Calculated properties

Task: estimate the r2SCAN+rVV10 with the gap of HSE06, with independent particles result for Na4In3AlTe8 [P-4].
Answer: thin-film extinction coefficient (k) at λ = 248 nm 1.62 and film refractive index at 248 nm 2.72

Q: What does r2SCAN give for MoRe3Os4 [P-6m2]?
A: The ρ_calc is 20.34 g/cm3, the energy relative to competing phases is 69 meV/atom, the crystal binding energy relative to isolated atoms is 7.61 eV per atom and the density of states at the Fermi energy is 0.73 per eV per atom.

Task: estimate the r2SCAN+rVV10 result for La3Al2O7 [#139].
Answer: magnetic moment 0.00 Bohr magnetons per atom

Q: What does r2SCAN give for the (010) surface of Ca2Ga2O5 [Ima2]?
A: The surface formation energy is 1.27 J m-2.